DFT results

Compound  Case  Method  Remark  Result
dissociation of MoO₂(NH)* into MoO₂* and NH* on Mo/N-terminated β-Mo₂N(001)  -  rev-vdW-DF2  this method puts whole depositions too far uphill  reaction energy for separately adsorbed reactants and products -0.44 eV
gaseous Mo(EtCp)(CO)(NO)  name: carbonyl(ethylcyclopentadienyl)(nitrosyl)molybdenum  ωB97M-V without VV10//ωB97X-D3(BJ)  -  molecular dipole moment 3.94 D
gas-phase ion-pair formation e⁻ + CoCl2(NMe3) → CoCl(NMe3)⁺ + Cl⁻ + e⁻  -  B2GP-PLYP-D3(BJ)//ωB97X-D3(BJ)  not checked against measurements  reaction threshold energy from thermochemistry at 0 K 7.14 eV
baddeleyite-type HfO₂  interstitial titanium, charge +4, atom: O with 1 Ti at 1.83 Å and 3 Hf at 2.22 to 2.26 Å, 1.8 Å from the defect  HSE06 ΔSCF on r2SCAN geometries  such values missed their lab check  O 1s binding energy shift with respect to the corresponding site in the pristine bulk 2.21 eV; O 1s binding energy minus its site-averaged value in the defect-free lattice 1.95 eV